Compound, Space group, Functional, Lowest optical-branch frequency at the BZ center (negative for an imaginary mode) [cm-1]
B1 Mo1 Si1 W1, P3m1, PBEsol, 171.3